DFT results

| Formula | Case | Method | Remark | Stretching force constant between Ge and N (the nearest N) [eV/Å²] | Stretching force constant between Ge and N (the 2nd to 4th nearest N) [eV/Å²] |
|---|---|---|---|---|---|
| InN (indium nitride) | Ge dopant on an In site (GeIn), defect charge of +1 | PBEsol | the host's gap nearly or wholly closes in this functional | 8.8 | 8.2 |